Simulation summary

When the etch step (*O)Si(CH3)3 + HI(g) → (*O)SiI(CH3)2 + CH4(g) (HI replacing CH3) on α-cristobalite SiO2(101) with surface densities of 2.4 × 10^14 cm⁻² OSiMe3 and 2.4 × 10^14 cm⁻² OH (surface area of 1.63 nm² per cell) is calculated with r2SCAN+rVV10 (remark: not checked against measurements), the adsorption energy of the reactant in the initial state, negative when bound is -0.17 eV, the ΔEr from isolated reactants to desorbed products is -1.04 eV, the reaction energy ΔE = E(separated products) − E(separated reactants), best site found is -1.10 eV, the reaction energy from the separated reactants to the adsorbed products, before desorption is -1.24 eV and the energy to desorb the gaseous product is 0.20 eV. We ran RPBE//r2SCAN+rVV10 on the reaction SiH3CH3(g) → SiH2CH3* + H* (dissociative adsorption) at two top atoms that surface each other across a trough (bare Si and bare Si) on otherwise hydrogen-covered silicon (110) surface (A = 1.25 nm² per surface cell) (remark: not checked against measurements) and found that its ΔE_ads before reaction (negative if bound) is 0.22 eV and its ΔE_rxn from the separated reactants to the product is -1.79 eV. We ran rev-vdW-DF2//r2SCAN+rVV10 on the etch step (*N)2SiF2 + HF(g) → (*N)SiF3 + *NH (HF breaking the Si-N back bond, with a neighbouring group of the surface as the proton's relay; once the site has reacted with 1 HF; the site also has a dative bond to *NH) on a-Si3N4 with 4.3 NH2/nm² and 4.3 NH/nm² (at the Si that starts bonded to F at 1.64, F at 1.68, N at 1.86, N at 1.96 and N at 1.97 Å, whose 1.86 Å bond breaks, 1.16 nm² cell) (remark: not checked against measurements; one patch of a glass that a learned potential made; one site of one small amorphous model; the surface is metastable, as it has a lower form) and found that its energy of adsorption before reaction (negative = favourable) is -0.90 eV and its reaction energy at the most favourable site found (product relative to separated reactants) is -3.67 eV. When the reaction SiH2Cl2(g) → SiH2Cl* + Cl* (dissociative adsorption) at the two atoms of one dimer (bare Ge and bare Ge) on H-passivated Si0.5Ge0.5(001)-2×1, except at the reaction site, pseudomorphic to Si with −2.0% in-plane strain (A = 2.36 nm² per surface cell) is calculated with RPBE//r2SCAN+rVV10 (remark: not checked against measurements; one random arrangement of the alloy), the ΔE_ads before reaction (negative if bound) is 0.22 eV and the ΔE_rxn from the separated reactants to the product is -0.71 eV. We ran RPBE//r2SCAN+rVV10 on the reaction (O)2TiCl2* + H2O → (O)2TiCl(OH)* + HCl (co-reactant's ligand exchange; following O-H* + TiCl4 → O-TiCl3* + HCl and then O-H* + O-TiCl3* → (O)2TiCl2* + HCl; the grafted Ti is bonded to two O of the surface) on hydroxylated anatase TiO2(001) surface with a terminal OH density of 4.7 nm⁻² (A = 1.28 nm² per surface cell) (remark: not checked against measurements) and found that its ΔE_ads before reaction (negative if bound) is -0.17 eV, its reaction energy after desorption of the gaseous product, relative to the separated reactants is 0.23 eV, its reaction energy from separated reactants to adsorbed products, before desorption is 0.06 eV and its desorption energy of the volatile product is 0.17 eV. When the reaction PH3(g) → PH2* + H* (dissociative adsorption) at the two atoms of one dimer (bare Si and bare Si) on clean Si(001)-(2×1) with one subsurface Sn atom just below the reaction site (A = 2.36 nm² per surface cell) is calculated with RPBE//r2SCAN+rVV10 (remark: not checked against measurements; the adsorbed state is at another site), the ΔE_ads before reaction (negative if bound) is -0.71 eV. When the ligand transfer O* + SO2Cl2 → O-SO2Cl* + Cl*, which hands Cl to a top Hf atom (originally bonded to 6 O) on HfO2(-111) (monoclinic phase, bare surface) (surface area of 1.31 nm² per cell) is calculated with ωB97M-V//r2SCAN+rVV10 (remark: not checked against measurements), the adsorption energy of the reactant in the initial state, negative when bound is -0.94 eV. We ran rev-vdW-DF2//r2SCAN+rVV10 on the reaction C3H8(g) → CH(CH3)2* + H* (dissociative adsorption) at two neighbouring atoms of a step's edge (bare Si and bare Si) on otherwise H-covered 4H-SiC(000-1) with bilayer steps (2.62 nm² cell) (remark: not checked against measurements; a structure isn't fully relaxed; its electronic state is in doubt) and found that its ΔE_ads before reaction (negative if bound) is -0.31 eV and its ΔE_rxn from the separated reactants to the product is -2.42 eV. When the reaction SiCl2(g) + H* → SiHCl2* (insertion in a surface bond) at a surface Ge atom on H-covered Ge(001)-2×1 (A = 2.56 nm² per surface cell) is calculated with ωB97M-V//r2SCAN+rVV10 (remark: not checked against measurements), the ΔE_ads before reaction (negative if bound) is -0.58 eV and the ΔE_rxn from the separated reactants to the product is -2.00 eV. We ran rev-vdW-DF2//r2SCAN+rVV10 on the etch step SF6(g) → 3 F (each on 1 Re) + SF3 (near the surface, with no covalent bond to it), where the SF3 is held as a cation (SF6 breaking its S-F bond) on clean (0001) surface of rhenium (surface area of 1.05 nm² per cell) (remark: not checked against measurements) and found that its adsorption energy of the reactant in the initial state, negative when bound is -0.20 eV and its ΔE from the separated reactants to the product is -2.99 eV.